Simulation summary

monoclinic AsGaIn₃N₃ (No. 6) (-1.2% uniaxial strain along [100]) was studied in DFT (PBEsol), where its electronic DOS in a window of about ±0.2 eV centered on the Fermi energy equals 0.117 states/eV per atom, its strain energy E_s equals 1.368 meV/atom and its axial stress under uniaxial loading (tensile positive) equals -2.067 GPa.
hexagonal MoS₄Zr (No. 187) was studied in DFT (PBE) (remark: doubtful), where its electronic DOS in a window of about ±0.2 eV centered on the Fermi energy equals 0.158 states/eV per atom.
A sheet of NbSe2 was studied in DFT (r2SCAN), where its electronic DOS in a window of about ±0.2 eV centered on the Fermi energy equals 0.670 states/eV per atom.
monoclinic HfN₅Ti₃V (No. 8) (+1% biaxial strain in the (100) plane) was studied in DFT (PBE), where its electronic DOS in a window of about ±0.2 eV centered on the Fermi energy equals 0.415 states/eV per atom, its strain energy E_s equals 3.014 meV/atom and its half-trace of the in-plane stress tensor (compression negative) equals 5.045 GPa.
Within DFT (LDA), hexagonal Ag₄Al₅Cu (No. 187) (-2.25% uniaxial strain along [0001], other dimensions held) is found to have an electronic DOS in a window of about ±0.2 eV centered on the Fermi energy of 0.266 states/eV per atom.
A sheet of PdTa2S3Se3 (+4.8% uniaxial strain in its plane, at right angles to a shortest lattice vector, other dimensions held) was studied in DFT (PBE), where its electronic DOS in a window of about ±0.2 eV centered on the Fermi energy equals 0.129 states/eV per atom, its strain energy E_s equals 19.51 meV/atom and its σ_2D (uniaxial, tensile positive) equals 3.689 N/m.
Within LAK, Sn2SiC (R3m) is found to have an electronic DOS in a window of about ±0.2 eV centered on the Fermi energy of 0.401 states/eV per atom and a mean magnitude of the group velocity on the Fermi surface of 7.446 10⁵ m/s.
Within MS2, hexagonal MoN₃Ta₂ (No. 174) is found to have an electronic DOS in a window of about ±0.2 eV centered on the Fermi energy of 0.416 states/eV per atom.
Within r2SCAN+SOC, tetragonal thorium disilicide (No. 139) (remark: doubtful) is found to have an electronic DOS in a window of about ±0.2 eV centered on the Fermi energy of 0.610 states/eV per atom.
Within rVV10, monoclinic MoRuSe₂Te₂ (No. 10) (at 2 GPa) is found to have an electronic DOS in a window of about ±0.2 eV centered on the Fermi energy of 0.435 states/eV per atom.
Within DFT (PBEsol), tetragonal neodymium oxychloride (No. 129) (+1.5% uniaxial strain along [100], other dimensions held) is found to have an electronic DOS in a window of about ±0.2 eV centered on the Fermi energy of 1.919 states/eV per atom, a spin polarization P close to the Fermi level of 100 %, a maximum site-projected spin moment of 2.859 μ_B, a strain energy E_s of 1.645 meV/atom and an axial stress under uniaxial loading (tensile positive) of 2.205 GPa.
rhombohedral CSi₆Sn (No. 160) (+1.5% biaxial strain in the (0001) plane, other dimensions held) was studied in DFT (r2SCAN) (remark: doubtful), where its electronic DOS in a window of about ±0.2 eV centered on the Fermi energy equals 0.057 states/eV per atom.